Computed values

DFT (PBEsol) run on a single Mo adatom at a close-packed step of Nb(110) (remark: the adatom is metastable, as it's lower once it enters or rearranges the surface) finished: first-neighbor distance to Nb at the foot of the step = 2.40 Å, net Bader charge at the bottom of the step = -0.53 e, Hirshfeld spin moment, absolute value, at the step's foot = 0.00 μ_B